## cubic intermetallic LuPt2 (Fd-3m)
r²SCAN, for the best-conducting or the mean polarisation results
remark: above a zero of ε1 at 1.24 eV that is too damped to count
lowest plasmon excitation energy (polarization-averaged or polarized along the best-conducting direction): 13.87 eV

## orthorhombic intermetallic BaCaCuGa (Amm2)
r²SCAN, for the best-conducting or the mean polarisation results
remark: above a zero of ε1 at 3.22 eV that is too damped to count
lowest plasmon excitation energy (polarization-averaged or polarized along the best-conducting direction): 9.51 eV